Computed values

Within DFT-r2SCAN, cubic K2TaVO6 (Fm-3m, cubic) is found to have a cell volume per atom of 12 Å³/atom.

Within DFT-PBE, trigonal InGaN2 (P3m1, trigonal) is found to have a lattice parameter a of 3.393 Å, a unit cell dimension c of 5.554 Å, a mass per unit volume of 6.375 g/cm3, a mean nearest-neighbour distance of 2.016 Å, a smallest first-neighbour distance of indium of 2.122 Å and a maximum first-shell bond length around indium of 2.193 Å.

Within PBE+D3(BJ), monoclinic InPS2Te2 (C2, monoclinic) (under biaxial strain of -1% in the (001) plane) is found to have a strain-induced change in total energy of 0.635 meV/atom and an average in-plane stress (σxx + σyy)/2 (tensile > 0) of -0.327 GPa.

monoclinic Mo2S3Se (P2_1/m, monoclinic) was studied in DFT-HSE06 (remark: doubtful: it includes the strain energy of another functional's geometry), where its ΔE relative to the Pmm2 configuration equals -1.474 meV/atom.

Within DFT-HSE06, trigonal Cd3Se2Te (P3m1, trigonal) is found to have a calculated min. direct gap of 0.680 eV.

B2 NiGa (Pm-3m, cubic) was studied in PET-MAD-S 1.6 (machine-learned potential), where its shear modulus (VRH average) equals 39.57 GPa, its polycrystalline Young's modulus (Hill) equals 108.8 GPa, its C11 equals 156.4 GPa, its C12 equals 139.4 GPa, its C44 equals 94.91 GPa and its Hill-averaged Poisson ratio equals 0.375.

tetragonal Te2MoO9 (P4/mmm, tetragonal) was studied in DFT-PBEsol, where its mass per unit volume equals 5.000 g/cm3, its mean nearest-neighbour distance equals 1.894 Å, its lattice parameter a equals 3.799 Å and its mean distance d_avg of the 6 nearest atoms from the Te site equals 1.903 Å.

Within PET-OMAD-S (machine-learned potential), monoclinic BaLaSi4 (P2/m, monoclinic) is found to have a ΔHf of -0.5 eV atom⁻¹.